Computed values

Crystal & Space group & System & Theory & Remark & Result \\
\hline
Ta-Mo-Os compound Ta$_2$MoOs & Fm$\bar{3}$m & on the lattice of Ta2MoFe & r²SCAN & - & Voigt-Reuss-Hill Poisson ratio ν$_{VRH}$ 0.291; v$_L$ (polycrystal) 5.764 km s⁻¹; polycrystalline shear wave velocity 3.130 km s⁻¹; Θ$_D$ (elastic) 418.2 K \\
magnesium lanthanum sulfide MgLa$_3$S & Pmmm & - & r²SCAN & doubtful & Voigt-Reuss-Hill Poisson ratio ν$_{VRH}$ 0.290; polycrystalline shear wave velocity 1.796 km s⁻¹; Θ$_D$ (elastic) 185.5 K \\